Simulation summary

[r2SCAN on r2SCAN+rVV10 geometries] bare Ta(110), surface Ta atom (bonded to H and 10 Ta; level with the adsorbate-free surface's top heavy atom; one of 4 alike) beside reacted B2H6 (split into 2 × BH2 (on Ta) and 2 × H (on Ta)), coverage 0.81 per nm² (remark: other products may be lower): Bader atomic charge q(Ta) in the electronic ground state = 0.11 e, QTAIM charge of Ta in the presence of the core hole, including the hole's charge = -0.59 e, spread of the Ta 4f7/2 initial-state shifts across like atoms (highest minus lowest) = 0.15 eV
[r2SCAN] Nb4N3 (space group I4/mmm), tantalum interstitial migration: QTAIM charge of Ta in the ground-state configuration = 1.34 e, local magnetic moment on Ta in the most stable configuration = 0 μ_B, defect-induced volume change upon relaxation, lowest-energy state = 20.2 Å³, closest Ta-N contact in the lowest-energy structure = 2.12 Å